Simulation summary

compound	symmetry	case	method	result	experiment
Ga2AlBAs4	P3m1	-4.5% uniaxial strain along [1-100]	GFN1-xTB (tight binding)	frequency of the lowest Γ-point optical mode (negative values denote imaginary frequencies) 27.96 cm⁻¹	-
ordered Zr0.5Ti0.5N	P-6m2	+0.75% biaxial strain in the (0001) plane	PET-MAD-S 1.6 (machine-learned potential)	frequency of the lowest Γ-point optical mode (negative values denote imaginary frequencies) 201.8 cm⁻¹	-
MnFe	P4/mmm	-4.5% biaxial strain in the (100) plane, other dimensions held	MEAM (force field)	frequency of the lowest Γ-point optical mode (negative values denote imaginary frequencies) 153.4 cm⁻¹	-
Mg2Zn4S3Se3	P3m1	-	PET-MAD-S 1.6 (machine-learned potential)	frequency of the lowest Γ-point optical mode (negative values denote imaginary frequencies) 33.33 cm⁻¹	-
MgCd2SeTe2	Cm	+3% uniaxial strain along [010]	PBEsol	frequency of the lowest Γ-point optical mode (negative values denote imaginary frequencies) 40.16 cm⁻¹	-
ordered Mg0.5Zn0.5O	R-3m	-1.5% biaxial strain in the (0001) plane	PBE	frequency of the lowest Γ-point optical mode (negative values denote imaginary frequencies) 174.6 cm⁻¹	-
Fe5Co3Mn2	P4/mmm	-	PET-OMat-S (machine-learned potential)	frequency of the lowest Γ-point optical mode (negative values denote imaginary frequencies) 88.18 cm⁻¹	-
InGa2AsSb2	I-4m2	-	PET-MAD-S 1.6 (machine-learned potential)	frequency of the lowest Γ-point optical mode (negative values denote imaginary frequencies) 46.68 cm⁻¹	-
Li2AuP	P6_3/mmc	+2.4% biaxial strain in the (0001) plane	MACE-MPA-0 (machine-learned potential)	frequency of the lowest Γ-point optical mode (negative values denote imaginary frequencies) 18.01 cm⁻¹	-
2H-tungsten diselenide	-	-3.6% biaxial strain in the (0001) plane	PET-OMat-S+D3(BJ) (machine-learned potential)	frequency of the lowest Γ-point optical mode (negative values denote imaginary frequencies) 22.03 cm⁻¹	-
MgO (magnesium oxide)	P4_2/mnm	-	PBEsol	frequency of the lowest Γ-point optical mode (negative values denote imaginary frequencies) 103.3 cm⁻¹; average electronic part of the relative permittivity 2.946	MgO (phase not stated): electronic permittivity = 2.95 (optical frequencies)
ilmenite-type zinc metastannate	-	-	PET-OMat-S (machine-learned potential)	frequency of the lowest Γ-point optical mode (negative values denote imaginary frequencies) 104.6 cm⁻¹	-